First-principles data

(111)-oriented bixbyite In<sub>2</sub>O<sub>3</sub> with a clean surface, reaction In* + 3 HCl(g) + NH3(g) → In vacancy holding 3 H + InCl3(NH3)(g) at a top In atom (originally bonded to 5 O), simulation cell with a 1.78 nm² cross-section parallel to the surface | ωB97M-V//r²SCAN+rVV10 (remark: not checked against measurements; the last uptake includes an O atom's return to its site) | energy of the overall reaction per atom removed: -2.65 eV
amorphous In-Ga-O with In:Ga = 3:1, O atom (bonded to 4 In at 2.11 to 2.45 Å), defect-free, melt-quenched sample 2 | r²SCAN with semicore states (remark: such values missed their lab check; a learned potential made the glass) | oxygen-17 quadrupolar coupling C_Q: 2.53 MHz